We ran vdW-DF2 on Ti(NMe2)4 adsorbed on bare Ni(111) (1.20 intact molecules per nm²) and found that its shortest adsorbate–surface Ti–Ni distance is 2.78 Å.